OH-terminated α-cristobalite SiO₂(101) with 4.9 single Si-OH groups per nm², band of the C-H stretch of CH bonded to two O (one mode per cell) at the reacting site after the step O-Ru(C5H5)* + HCOOH → O-Ru(O2CH)* + CpH (earlier: RuCp2 binds at O-H and loses Cp as CpH), A_cell = 1.6 nm² by r²SCAN+rVV10 (remark: such values missed their lab check in r2SCAN+rVV10; the product may have lower forms) => band position (harmonic approximation) 3082 cm⁻¹, anharmonic wavenumber estimated from a Morse potential 2954 cm⁻¹, ω_harm (D in place of H) 2283 cm⁻¹